{"compound": "AlGaTa2O8", "space_group": "Cm", "method": "r2SCAN", "avg. 1NN shell distance (Ta site) [Å]": 1.969}
{"compound": "Ta4CoAl3", "space_group": "Cm", "method": "r2SCAN", "avg. 1NN shell distance (Ta site) [Å]": 2.918}